Computed values

otherwise hydrogen-terminated diamond(110), reaction NH2* → NH2(g) (desorption of a radical) at a surface C atom, H bonded to a neighbouring C, A = 1.07 nm² per cell by HSE06-D3(BJ)//r2SCAN+rVV10 (remark: not checked against measurements) → E_des 3.21 eV
H-passivated InN(0001), reaction H* → H(g) (desorption of a radical) at a surface In atom, θ_H = 0.75 ML, cell area 1.30 nm² by HSE06-D3(BJ)//r2SCAN+rVV10 (remark: not checked against measurements) → E_des 2.52 eV